InMe3 adsorbed on α-cristobalite SiO2(101) with 4.9 Si-H per nm², coverage 0.61 per nm², intact; HSE06-D3//r2SCAN+rVV10 (remark: not checked against measurements); energy of adsorption, negative when adsorption is favorable -0.62 eV
Al(CH3)3 adsorbed on Al-terminated γ-TiAl(110) precovered with 4.4 N(CH3)2 per nm², in-plane cell area 1.37 nm²; optB88-vdW//rev-vdW-DF2 (remark: the same calculation in rev-vdW-DF2 missed its lab check on clean surfaces; an adsorbed state may be short-lived; it may split as it lands); Ead (negative = bound) -0.59 eV
SF6 adsorbate on Si(111) with a complete Si–Cl termination layer, molecular adsorption, coverage 0.87 nm⁻²; r2SCAN+rVV10 (remark: not checked against measurements); energy of adsorption, negative when adsorption is favorable -0.19 eV
PH3 adsorbed on bare 4H-SiC(11-20), molecular adsorption, coverage 0.93 nm⁻²; r2SCAN+rVV10 (remark: this method missed its lab check; at best metastable, as a reacted form is lower in r2SCAN+rVV10); energy of adsorption, negative when adsorption is favorable -1.40 eV
acetylacetone (enol) adsorbed on a free monolayer of MoSe2, coverage 0.66 per nm², intact; RPBE-D3//r2SCAN+rVV10 (remark: not checked against measurements); energy of adsorption, negative when adsorption is favorable -0.56 eV
CH3CH(CH3)CH3 adsorbed on Al-terminated D023-ZrAl3(110); rev-vdW-DF2 (remark: this method missed its lab check); Ead (negative = bound) -0.36 eV; energy of formation from CH4(g) and H2(g) 1.54 eV
HNMe2 adsorbed on GaAs(110), with one OH on each top Ga and one H on each top As, coverage 0.74 per nm², intact; HSE06-D3//r2SCAN+rVV10 (remark: not checked against measurements; the surface is metastable, as it has a lower form; at best metastable, as a reacted form is lower in r2SCAN+rVV10; a bond of the surface opens); energy of adsorption, negative when adsorption is favorable -0.88 eV
AlH(CH3)Cl* on Al-terminated Ni2Al3(10-11); r2SCAN+rVV10//rev-vdW-DF2 (remark: the same calculation in rev-vdW-DF2 missed its lab check); Ead (negative = bound) -2.44 eV; E_form using solid Al and CH4, HCl and H2 gases as references -2.39 eV
MoI4 on Si-terminated tetragonal MoSi2(112) at an initial Si adatom coverage of 16.9 × 10¹⁴ cm⁻², in-plane cell area 1.24 nm²; rev-vdW-DF2 (remark: this method missed its lab check on clean surfaces; the surface itself rearranges; the layer rearranges into a lower form than its reference; the layer has a lower arrangement that the search missed); Ead (negative = bound) -3.55 eV
SiI4 adsorbed on Si-terminated HfSi(210) (axes b < c < a); optB88-vdW//rev-vdW-DF2 (remark: the same calculation in rev-vdW-DF2 missed its lab check; an adsorbate has partly split; a pose with a barely broken bond is lower; some starts fell apart, so it may be short-lived); Ead (negative = bound) -3.50 eV; formation energy E_f with respect to gaseous HI, SiH4 and H2 -6.23 eV
Co(acac)3 adsorbed on Co/Si-terminated CoSi(100) precovered with 3.8 I per nm², 1.56 nm² cell, acac: acetylacetonate; r2SCAN+rVV10//rev-vdW-DF2 (remark: the same calculation in rev-vdW-DF2 missed its lab check on clean surfaces; the search may have missed a lower arrangement of the layer; the slab's lower magnetic state isn't used); Ead (negative = bound) -1.67 eV; ΔΔE_ads vs. clean surface (positive = weaker binding) 0.87 eV
CH3(ads) on C54-TiSi2(111) (Si-term., 8.8 Br/nm² preadsorbed), in-plane cell area 1.36 nm²; optB88-vdW//rev-vdW-DF2 (remark: the same calculation in rev-vdW-DF2 missed its lab check on clean surfaces; the surface itself rearranges; the layer rearranges into a lower form than its reference; the search may have missed a lower arrangement of the layer; may include a further rebuilding of the surface; the layer is metastable); Ead (negative = bound) -2.14 eV; ΔΔE_ads vs. clean surface (positive = weaker binding) -0.03 eV
SiH3OCH3 adsorbed on Si-terminated ZrSi2(021) (axes c < a < b); optB88-vdW//rev-vdW-DF2 (remark: the same calculation in rev-vdW-DF2 missed its lab check); Ead (negative = bound) -0.79 eV; ΔEf [CH4(g)/H2O(g)/SiH4(g)/H2(g) reference] -0.38 eV
enol tautomer of acetylacetone on pristine NiO(100), molecular adsorption, coverage 0.73 nm⁻²; HSE06-D3//r2SCAN+rVV10 (remark: not checked against measurements; no Hubbard U); energy of adsorption, negative when adsorption is favorable -1.08 eV
SiMe3(NHSiMe3) adsorbed on bare β-Si3N4(0001), molecular adsorption, coverage 0.67 nm⁻²; r2SCAN+rVV10 (remark: not checked against measurements; the surface is metastable, as it has a lower form; at best metastable, as a reacted form is lower in r2SCAN+rVV10); energy of adsorption, negative when adsorption is favorable -2.09 eV
adsorbed NbBr5 on Si-terminated NbSi2(10-12) carrying 5.2 pre-adsorbed I per nm², in-plane cell area 1.53 nm²; r2SCAN+rVV10//rev-vdW-DF2 (remark: the same calculation in rev-vdW-DF2 missed its lab check on clean surfaces; an adsorbed state may be short-lived); Ead (negative = bound) -1.00 eV